DFT results

Calculations on C10H8Br2F2N2Pt (space group P-1) (under an applied pressure of 0.5 GPa) with LDA yield an electron effective mass of 1.68 m_e. Calculations on C6H6N2O2Se (space group P-1) with HSE06+D3(BJ) yield an electron effective mass of 2.28 m_e. Calculations on HfN6Sc5 (space group C2/m) (ε_[100] = -0.5%, uniaxial) with r2SCAN yield a density of states within about 0.4 eV of the Fermi level of 0.122 states/eV per atom, an energy relative to the unstrained cell of 0.422 meV/atom and a uniaxial stress, positive in tension of -2.114 GPa. With LDA, we obtain for Al3Co2Fe (space group I4/mmm) (remark: doubtful: the average over energy may be far from the value at the Fermi level itself, and can even change the other way) a density of states within about 0.4 eV of the Fermi level of 0.686 states/eV per atom.